Calculated properties

amorphous SiO2 with 4.1 OH per nm², carrying the product of O-H* + Mo(C6H6)2 → O-Mo(C6H6)(C6H6·H)*, H2 adsorbed, 1.45 nm² surface unit cell; r²SCAN+rVV10 (remark: one patch of a glass that a learned potential made; the precursor's own reaction is doubtful; the slab has a lower form); change in the cell's dipole moment on adsorption (positive if its positive end points outward) 0.01 e Å; ΔZPE for adsorption 0.07 eV; harmonic entropy change of adsorption, ΔS_ads(250 °C, 1 bar) -81 J/(mol K)